DFT results

HSE06 hybrid DFT predicts that a carbon substitutional on aluminum in alpha-Al2O3 (space group R-3c) (charge +2, spin 1/2, about C1 symmetry, nucleus: Al with 5 O at 1.80 to 1.93 Å, 1.88 Å from the atom with the most spin) (remark: the isotropic part lacks core polarization) has a ²⁷Al principal hyperfine constant Aii (smallest in magnitude) of -16.9 MHz, an intermediate-magnitude principal value of the ²⁷Al hyperfine tensor of -20.0 MHz and a ²⁷Al principal hyperfine constant Aii (largest in magnitude) of -20.3 MHz.